With HSE06 hybrid DFT, we obtain for C24H18N6O2 (P-1) a calculated direct gap E_g^dir of 2.61 eV and a bandgap calculated with spin–orbit coupling (SOC) of 2.47 eV.
Calculations on As1 Br1 F3 Rb1 (P-1) with HSE06 hybrid DFT yield a calculated direct gap E_g^dir of 5.25 eV and a bandgap calculated with spin–orbit coupling (SOC) of 5.11 eV.
With HSE06 hybrid DFT, we obtain for C1 Ca4 O9 Tl2 (Imm2) a calculated direct gap E_g^dir of 3.75 eV, a bandgap calculated with spin–orbit coupling (SOC) of 2.51 eV and a calculated E_g^dir (with SOC) of 3.76 eV.
Calculations on Ag2 As1 K4 P1 (Amm2) with HSE06 hybrid DFT yield a calculated direct gap E_g^dir of 1.96 eV and a bandgap calculated with spin–orbit coupling (SOC) of 1.81 eV.
With HSE06 hybrid DFT, we obtain for Ca3N2 (C2/m) a calculated direct gap E_g^dir of 2.48 eV and a bandgap calculated with spin–orbit coupling (SOC) of 2.42 eV. When Ca3N2 (α, anti-bixbyite, Ia-3) is measured, the band gap is 1.55 eV.
Calculations on SrYb2(PO4)2·2H2O (C2/m) with HSE06 hybrid DFT yield a calculated direct gap E_g^dir of 1.74 eV, a bandgap calculated with spin–orbit coupling (SOC) of 1.16 eV and a calculated E_g^dir (with SOC) of 1.16 eV.
Calculations on C8H7KS2 (P2_1/c) with HSE06 hybrid DFT yield a calculated direct gap E_g^dir of 2.77 eV and a bandgap calculated with spin–orbit coupling (SOC) of 2.74 eV.
With HSE06 hybrid DFT, we obtain for F16 H4 Sb2 Zn1 (P-1) a calculated direct gap E_g^dir of 7.21 eV, a bandgap calculated with spin–orbit coupling (SOC) of 7.17 eV and a calculated E_g^dir (with SOC) of 7.21 eV.
With GW (G0W0@r2SCAN), we obtain for lanthanum(III) tungstate (C2/c) a calculated direct gap E_g^dir of 6.12 eV, a renormalisation factor Z at the valence-band maximum of 0.76, a Z(CBM) of 0.81, a bandgap calculated with spin–orbit coupling (SOC) of 5.99 eV and a calculated E_g^dir (with SOC) of 6.10 eV.
With HSE06 hybrid DFT, we obtain for Fe1 Gd1 O3 Rb1 (P2_1/m) a calculated direct gap E_g^dir of 2.50 eV.
With GW (G0W0@r2SCAN), we obtain for zinc orthosilicate-V (Imma) a calculated direct gap E_g^dir of 5.15 eV, a renormalisation factor Z at the valence-band maximum of 0.79, a Z(CBM) of 0.85, a bandgap calculated with spin–orbit coupling (SOC) of 4.94 eV and a calculated E_g^dir (with SOC) of 5.15 eV. Experimentally, Zn2SiO4 (willemite, R-3) has a band gap of 5.4 eV.
Calculations on Ba1 Cl6 Pd1 (C2/c) with HSE06 hybrid DFT yield a calculated direct gap E_g^dir of 2.46 eV and a bandgap calculated with spin–orbit coupling (SOC) of 2.33 eV.